Simulation summary

amorphous SiO2 with 4.1 OH per nm², band of the bend of OH bonded to Si (mixed with the Si-O stretch of OH bonded to Si; motion of the slab's own bonds; the higher in wavenumber of 2 such; one mode per cell) at the reacting site before the step O-H* + O-Hf(NEtMe)3* → (O)2Hf(NEtMe)2* + HNEtMe (earlier: Hf(NEtMe)4 binds at O-H and loses NEtMe as HNEtMe), 1.5 nm² cell; DFT-PBEsol (remark: such values missed their lab check in r2SCAN+rVV10; one small patch, and a learned potential made the glass); harmonic wavenumber: 1056 cm-1
H-covered 4H-SiC(000-1) with bilayer steps, reaction H* + H* → H2(g) (recombinative desorption) at two neighbouring atoms of a step's edge (Si-H and Si-H), 2.62 nm² cell; transition-state theory on ωB97M-V//r2SCAN+rVV10 (remark: r2SCAN+rVV10 missed its lab check on barriers; a spin crossing wasn't calculated); log10 of the rate constant of crossing the barrier in s⁻¹ (1100 °C): 1.3; log10 of the rate constant of crossing the barrier in s⁻¹ (1350 °C): 3.4; log10 of the rate constant of crossing the barrier in s⁻¹ (1600 °C): 4.9
diamond cubic Si (space group Fd-3m), H migration by the interstitial mechanism, path: the lowest for long-range travel, charge +1; DFT-PBEsol (remark: the same calculation in r2SCAN missed its lab check); migration volume (positive if pressure raises the barrier): -5.6 Å³; slope of the migration barrier with tensile biaxial strain in the (001) plane (minimum over orientations): 30 meV/%; slope of the migration barrier with tensile biaxial strain in the (001) plane (maximum over orientations): 44 meV/%; slope of the migration barrier with tensile strain under uniaxial stress along [110] (minimum over orientations): 3 meV/%; slope of the migration barrier with tensile strain under uniaxial stress along [110] (maximum over orientations): 25 meV/%
intermediate in the gas-phase ligand-exchange reaction Ta(CH3O)5 + BH3 → TaH(CH3O)4 + BH2OCH3, singlet state, old and new bonds both present; ωB97X-D3(BJ); Ta-O distance (bond that the reaction breaks): 2.11 Å; Ta-O Mayer bond order (bond that the reaction breaks): 0.51; B-H distance (bond that the reaction breaks): 1.28 Å; B-H Mayer bond order (bond that the reaction breaks): 0.66; Ta-H distance (bond that the reaction forms): 2.05 Å; Ta-H Mayer bond order (bond that the reaction forms): 0.32